Simulation summary

| crystal | symmetry | theory | mean atomic volume [Å³/atom] |
|---|---|---|---|
| Be2HgSSe2 | Cmc21, No. 36 | PET-MAD-S 1.6 (machine-learned potential) | 19.5 |
| Sc6CoIr3Sn2 | I4mm | SevenNet-0 (machine-learned potential) | 18.8 |